Formula & Symmetry & Method & MLIP-relaxed volume [Å^3/atom] & MLIP formation energy of the MLIP-relaxed structure [eV per atom] & Energy above hull after MLIP-only relaxation [meV atom⁻¹] \\
\hline
VSiB & Cmcm, no. 63 & a learned potential, which relaxed it where DFT didn't & 9.97 & -0.530 & 47 \\
CaLa2V2N6 & I4/mmm, no. 139 & the learned potential PET-OMATPES, at its own relaxed structure and not DFT's & 13.42 & -1.381 & 44 \\